Simulation summary

## β-Si3N4(0001) with surface densities of 6.0 nm⁻² for NH2 and 6.0 nm⁻² for NH, band of the free N-H stretch of hydrogen-bonded NH2 bonded to Hf and Si (one mode per cell) at the reacting site after the step N-H* + Hf(OMe)4 → N-Hf(OMe)3* + MeOH, simulation cell of 1.5 nm²
r2SCAN+rVV10 results
remark: the product may have lower forms
avg. bond length (stretching bonds): 1.016 Å
Cartesian force constant of the bonded pair projected onto the bond axis: 39.9 eV/Å²

## α-cristobalite SiO2(101) surface with 4.9 single silanol groups per nm², band of the Si-O stretch of OH bonded to Si (mixed with the bend of OH bonded to Si; motion of the slab's own bonds; 4 modes per cell) at the reacting site before the step O-H* + InMe3 → O-InMe2* + CH4, simulation cell of 1.6 nm²
r2SCAN+rVV10 results
avg. bond length (stretching bonds): 1.630 Å
Cartesian force constant of the bonded pair projected onto the bond axis: 26.4 eV/Å²
fraction of the band's vibrational character from the assigned motion: 50 %

## bare monoclinic HfO2(-111), band of the Si-O stretch of O bonded to two Hf and Si (mixed with the skeletal bend at Si bonded to three C and O; one mode per cell) at the reacting site after the step SiMe3(NMe2) → SiMe3* + NMe2*, 1.3 nm² cell
PBEsol results
remark: the product may have lower forms
avg. bond length (stretching bonds): 1.676 Å

## clean Si(111)-2×2 with adatoms, band of the Si-H stretch of SiH bonded to four Si (one mode per cell) at the reacting site after the step SnH4(g) → SnH3* + H* (at an adatom and the nearest rest atom (bare Si and bare Si)), simulation cell of 1.5 nm²
r2SCAN+rVV10 results
remark: the product may have lower forms
avg. bond length (stretching bonds): 1.497 Å
Cartesian force constant of the bonded pair projected onto the bond axis: 15.9 eV/Å²